Computed values

Ti replacing Co at the Σ = 9 (221)[1-10] symmetrical tilt grain boundary in C1 (fluorite) CoSi2, solute coverage 0.79 atoms/nm² by DFT-r2SCAN (remark: not checked against measurements) → segregation energy relative to the equivalent site in bulk CoSi2 (negative if bound), most stable site -2.04 eV